First-principles data

V_O–H complex near the a-HfO<sub>2</sub>/a-SiO<sub>2</sub> interface, 2.7 Å into the amorphous HfO2 from interface 1 by hybrid DFT (HSE06) (remark: one site in one model; a metastable level; the passivant doesn't stay bonded at the defect; a nearby site is lower; a lower state of another sort isn't counted; this method missed its lab check) → (+3/+2) charge transition level above the VBM of amorphous HfO<sub>2</sub> 3.91 eV